ωB97M-V/SMD//B3LYP-D4 gives the reaction of Si(SiH3)F2-SiH3 with H2O2/HCl in water (Si-Si bond oxidation, silicon cluster model) (stepwise oxidation mechanism, with 3 additional explicit waters, etchant as a preformed complex at 1 M) (remark: this method missed its lab check) a complexation free energy at 25 °C (reactant complex minus separated reactants) of 18.1 kJ mol⁻¹, a free energy of the adduct intermediate relative to the isolated reactants at 25 °C of 53.6 kJ mol⁻¹, a Gibbs free energy of TS2 (Si–O formation, Si–Si and O–O cleavage, H transfer) relative to the separated reactants at 25 °C of 77.0 kJ mol⁻¹ and a relative Gibbs energy of the post-reaction complex (25 °C, separated reactants as zero) of -544.2 kJ mol⁻¹.
DFT-r2SCAN predicts that an O atom (bonded to 1 In, 1 Ga and 1 Zn; 2.79 Å from the defect) at interstitial H (charge -1; as a hydroxyl; nearest metals Ga at 2.5 Å, Ga at 2.5 Å, Zn at 2.6 Å, Zn at 3.0 Å and In at 3.3 Å) in non-crystalline InGaZnO4 (remark: not checked against measurements; a learned potential made the glass; it may ionize in a larger cell; metals trap two of the electrons, and in HSE06 such forms are almost never as stable as charge +1; includes a lasting rearrangement of the glass; without the cell's charged background, about 0.2 eV higher per unit of positive charge; with the core hole its sign may differ) has an O 1s BE shift (initial state only) vs. mean O BE of the defect-free film of -0.57 eV and an initial-state O 1s core-level shift (CLS) from the same atom's binding energy in the pristine structure of -0.08 eV.